A Ga atom (bonded to 4 O; 3.77 Å from the defect) at interstitial H (charge +1; as a hydroxyl; nearest metals In at 2.5 Å, Zn at 2.6 Å, Zn at 2.8 Å, Ga at 2.9 Å and Zn at 3.2 Å) in low-density amorphous InGaZnO4 (5.53 g/cm³) was studied in HSE06 on r2SCAN geometries (remark: such values missed their lab check; a learned potential made the glass), where its ⁷¹Ga NMR quadrupolar coupling parameter C_Q equals 23.5 MHz. Within HSE06 on r2SCAN geometries, a Ga atom (bonded to 5 O; 3.86 Å from the defect) at interstitial H (charge +1; as a hydroxyl; nearest metals Ga at 2.3 Å, Ga at 2.4 Å, Ga at 2.4 Å, Ga at 2.8 Å and Ga at 3.0 Å) in non-crystalline Ga2O3 (remark: such values missed their lab check; a learned potential made the glass) is found to have a ⁷¹Ga NMR quadrupolar coupling parameter C_Q of -20.1 MHz.